When ZnCdSSe (space group Cm) (at 1.5 GPa) is calculated with PBEsol, the volume is 22.9 Å³ per atom.
When ordered SnS0.25Se0.5Te0.25 (space group P2/m) is calculated with PBEsol, the formation energy is -0.39 eV per atom.
We ran N12 on Ti2MoPd (space group P4/mmm) and found that its resistivity times mean free path, ρλ (in the basal plane) is 11.19 10⁻¹⁶ Ω m² and its resistivity times mean free path, ρλ (along c) is 16.36 10⁻¹⁶ Ω m².
When InAl3As2Sb2 (space group R3m) (at 6 GPa) is calculated with revTPSS, the volume is 25.3 Å³ per atom.